PBE gives Pt in Fm-3m an incompressibility of 250 GPa. Experimentally, it has a bulk modulus of 278.3 GPa (298 K, isothermal).

r2SCAN gives the (110) tetragonal ordered Zr₀.₅Hf₀.₅N surface in P4/mmm, No. 123 (4.5 Å thick) a surface energy of 1.6 J/m2.

PBEsol gives the (001) surface of HfO2 in Pbca (5.0 Å film) a calculated E_g^dir of 3.298 eV. Experimentally, bulk HfO2 (phase not stated) has a smallest direct gap of 5.9 eV.

r2SCAN predicts that the (010) orthorhombic CoPd₂Ni₃ surface in Amm2, No. 38 (7.5 Å thick) has a work function of 4.8 eV.

PBEsol gives orthorhombic ordered Mo₀.₅W₀.₅Si₂ in Cmmm, No. 65 a mean Mo–neighbor distance (10 nearest neighbors) of 2.607 Å.

PBE+rVV10L gives the (001) surface of Li4RhH4 in I4/m (8.1 Å film) a work function of 3.2 eV.

PBEsol predicts that the (110) surface of InBi in F-43m (9.7 Å film) (remark: doubtful: it includes the strain energy of another functional's geometry) has a surface energy of 0.3 J/m2.

HSE06@PBE predicts that a 2D sheet of 2H-WTe₂ in P6₃/mmc, No. 194 (3 ML) has a conduction band minimum below the vacuum level of 3.4 eV.

EAM (force field) gives the (010) ZrGa2-type TiAl₂ surface (12.1 Å thick) a surface energy of 1.1 J/m2.

PBEsol predicts that the (112̄0) rhombohedral TiHfCN surface in R3m, No. 160 (4.7 Å thick) has a mean nearest-neighbour distance of 2.091 Å, a slab thickness between the outermost nuclei of 3.222 Å and a minimum nearest-neighbour distance of 2.063 Å.

PBEsol predicts that Al_Cd (next to 1 S and 3 Te) in trigonal ordered CdS₀.₅Te₀.₅ in P3m1, No. 156 (x_Al = 25%) has a lattice constant a of 4.409 Å, a c-axis lattice parameter of 6.752 Å and an average distance from the dopant site to its 4 nearest neighbors of 2.574 Å.

HSE06@PBE predicts that the (112̄0) trigonal In₂AlP₂As surface in P3m1, No. 156 (6.2 Å thick) has a calculated bandgap of 1.3 eV.